First-principles data

Mn2FeH5 (space group P4/nmm) / r²SCAN / net spin moment 0.00 μB per atom
HgSbP (space group P3m1) / rev-vdW-DF2 / net spin moment 0.00 μB per atom
SnWMo2O8 (space group Cm) / r²SCAN / net spin moment 0.00 μB per atom
Co2NiInSn2 (space group Cmmm) / r²SCAN / net spin moment 0.00 μB per atom
YCo2B2 (space group I4/mmm) / GGA-PBEsol / net spin moment 0.00 μB per atom
Pd3Se4 (space group C2/m) / r2SCAN+rVV10 / net spin moment 0.00 μB per atom
SrLaZnTl (space group P4/nmm) / r²SCAN (remark: the magnetic order is undecided) / net spin moment 0.05 μB per atom
TaCu3 (space group P4/nmm) / r²SCAN / net spin moment 0.00 μB per atom
Y3O2NS (space group P63mc) / r²SCAN / net spin moment 0.00 μB per atom
GaAl3N4 (space group P-4m2) / HSE / net spin moment 0.00 μB per atom
La2W3O12 (space group Pbcn) / r2SCAN0 / net spin moment 0.00 μB per atom
SnGe2O6 (space group Pbcn) / HSE / net spin moment 0.00 μB per atom
β-BiI (space group C2/m) / r2SCAN+rVV10 / net spin moment 0.00 μB per atom
GeS2 (space group I-42d) / r²SCAN / net spin moment 0.00 μB per atom
AlRe3O12 (space group R3c) / r2SCANh / net spin moment 0.00 μB per atom
BiAsO4 (space group C2/c) / r2SCAN+rVV10 / net spin moment 0.00 μB per atom